* NaBiTi2O6 [R3]: DFT-PBE mean atomic volume 12.1 Å3/atom